{"formula": "Ba₂ZnFeO₆", "sg": "No. 225", "xc": "r2SCAN+U", "computed band gap [eV]": 0.00}